Calculated properties

crystal  symmetry  method  result
Na2DySbTe4  P2/m, monoclinic  r2SCAN+rVV10  nearest neighbours (Sb–Te) 3.07 Å; nearest neighbours (Dy–Te) 3.08 Å; nearest neighbours (Na–Te) 3.21 Å
Tl3Ba2USe6  C2/m, monoclinic  r2SCAN+rVV10  nearest neighbours (U–Se) 2.76 Å; nearest neighbours (Tl–Se) 3.17 Å; nearest neighbours (Ba–Se) 3.23 Å
KScNb6Cl18  R3, rhombohedral  r2SCAN meta-GGA  nearest neighbours (Nb–Cl) 2.44 Å; nearest neighbours (Sc–Cl) 2.49 Å; nearest neighbours (K–Cl) 3.43 Å
La2AuIn2  C2/m  r2SCAN meta-GGA  nearest neighbours (Au–In) 2.80 Å; nearest neighbours (La–In) 3.32 Å